Computed values

Calculations on titanium tantalum oxide (Ti2TaO6) in P4_2/mnm, #136 with DFT (r2SCAN) yield a bulk elastic modulus of 231 GPa.
Calculations on lithium barium antimonide (LiBaSb) in P6_3/mmc, #194 with DFT (r2SCAN) yield a bulk elastic modulus of 32 GPa.